Computed values

Be4BN in I41/amd | r²SCAN | D_calc 2.36 g/cm³ | E_coh per atom 4.70 eV per atom
LiOH·H2O in No. 12 | r²SCAN+D4 | D_calc 1.57 g/cm³ | formation energy with respect to competing phases -20 meV atom⁻¹; vs observed: density 1510 kg/m³, or 1.51 g/cm³ (monoclinic, 298 K)
caustic soda in No. 4 | r²SCAN | D_calc 2.25 g/cm³ | formation energy with respect to competing phases -136 meV atom⁻¹ | E_coh per atom 3.52 eV per atom; vs observed: NaOH (Cmcm): density 2.03 g/cm³, cohesive energy 999.75 kJ/mol (enthalpy of atomisation at 298 K)
Nb2Zr in No. 227 | r²SCAN | D_calc 7.61 g/cm³ | formation energy with respect to competing phases 57 meV atom⁻¹ | E_coh per atom 6.13 eV per atom | density of states at the Fermi energy 1.82 per eV per atom
NaB2AsO6 in No. 163 | r²SCAN | D_calc 3.64 g/cm³ | formation energy with respect to competing phases 34 meV atom⁻¹ | E_coh per atom 5.41 eV per atom
phosphorus(III) iodide in No. 148 | r²SCAN+rVV10 | D_calc 4.43 g/cm³ | formation energy with respect to competing phases 1 meV atom⁻¹ | E_coh per atom 2.04 eV per atom; vs observed: PI3 (hexagonal, P63): density 4.18 g/cm³ (X-ray density)
lithium hydrogen sulfide in No. 129 | r²SCAN | D_calc 1.30 g/cm³; vs observed: LiHS (P42/mmc): density 1.38 g/cm³
PtBaBr4 in No. 140 | rev-vdW-DF2 | D_calc 5.57 g/cm³ | formation energy with respect to competing phases 120 meV atom⁻¹
Mg3CAs in Pm-3m | GGA-PBE | D_calc 3.20 g/cm³ | formation energy with respect to competing phases 256 meV atom⁻¹ | E_coh per atom 3.12 eV per atom | density of states at the Fermi energy 0.78 per eV per atom
Al3B4N in No. 156 | r²SCAN | D_calc 2.95 g/cm³ | formation energy with respect to competing phases 132 meV atom⁻¹ | E_coh per atom 5.36 eV per atom | density of states at the Fermi energy 0.10 per eV per atom
Nd3GdB4O12 in No. 6 | r²SCAN | D_calc 5.92 g/cm³ | formation energy with respect to competing phases 10 meV atom⁻¹
LiRbBr2 in No. 63 | r²SCAN | D_calc 3.31 g/cm³ | formation energy with respect to competing phases -1 meV atom⁻¹ | E_coh per atom 3.12 eV per atom
Ni4ScH5 in No. 87 | r²SCAN | D_calc 6.69 g/cm³ | E_coh per atom 3.63 eV per atom | density of states at the Fermi energy 0.13 per eV per atom
IrInGa2 in P42/mnm | r²SCAN | D_calc 9.88 g/cm³ | formation energy with respect to competing phases 84 meV atom⁻¹ | E_coh per atom 4.10 eV per atom
Sn2LuCsO6 in No. 63 | r²SCAN | D_calc 5.40 g/cm³ | formation energy with respect to competing phases 56 meV atom⁻¹ | E_coh per atom 5.15 eV per atom
RbCs7Te2S10 in No. 1 | r²SCAN+rVV10 | D_calc 3.89 g/cm³ | formation energy with respect to competing phases -1 meV atom⁻¹ | E_coh per atom 3.13 eV per atom